First-principles data

| compound | space group | system | functional | result |
|---|---|---|---|---|
| LaPtCuGe2 | P4/nmm | - | r²SCAN | field gradient Vzz (Pt) -4.44 ×10²¹ V/m²; field gradient's asymmetry (Pt) 0.00 |
| monoclinic NaAuBr4 | P21/c | 197Au nuclear gamma resonance (NGR) spectrum | r2SCAN+rVV10 | quadrupole splitting (Au) -0.09 mm/s; field gradient Vzz (Au) -0.75 ×10²¹ V/m²; field gradient's asymmetry (Au) 0.85 |